DFT results

[r2SCAN+rVV10] C13H9FN4O4 (No. 2): density-of-states mass of conduction electrons = 6.8 m_e, effective density of states at the conduction band edge at 300 K = 4.5e+20 per cm³, splitting between the lowest and second-lowest conduction bands = 0.03 eV, hole effective mass m_p* = 4.2 m_e, m_h* (DOS) = 4.1 m_e, N_V (300 K) = 2.1e+20 per cm³
[r2SCAN] Au5Zn (No. 65): bulk elastic modulus = 147 GPa